crystal; symmetry; theory; remark; result
BrCGd2N3; Cmmm; DFT-r2SCAN; the magnetic order is undecided; "maximum local magnetic moment 6.85 Bohr magnetons; magnetization 0.00 T; magnetic energy difference ΔE = E_other − EFM (lowest-energy other order) -4 meV per magnetic atom"
HfSTe; P3m1; vdW-DF-cx; -; net magnetic moment μ 0.00 μB per atom
Tl2VF4; I4/mmm; DFT-r2SCAN; -; "maximum local magnetic moment 2.22 Bohr magnetons; magnetization 0.00 T; magnetic energy difference ΔE = E_other − EFM (lowest-energy other order) -21 meV per magnetic atom"
SSbSc2; Pnma; DFT-r2SCAN; -; "resistivity × mean free path (ρλ) 35.0 10⁻¹⁶ Ω m²; ρ × λ (best axis) 26.3 10⁻¹⁶ Ω m²; resistivity times electron mean free path along the axis where the product is largest 78.6 10⁻¹⁶ Ω m²; spin polarization of the current (negative for minority spin) 0.00 %"
Li2CdGeO4; Pmn21; DFT-HSE06; -; calculated minimum direct energy gap 4.34 eV
Ga4Se3Te; Cm; r2SCAN+rVV10; -; "calculated density 5.12 g/cm³; decomposition energy (negative if stable) 13 meV atom⁻¹; atomization energy per atom 3.44 eV per atom"
Ga3NiRh2; P4/mmm; phonons alone in r2SCAN, at 300 K; -; electron mean free path λ at 300 K (r2SCAN) 9.1 nm
CdNb2O9Sn3; Cm; HSE06, on the structure from r2SCAN, of the electrons alone, at long wavelengths; -; "HSE06-calculated refractive-index anisotropy Δn 0.118; n (HSE06) 2.217"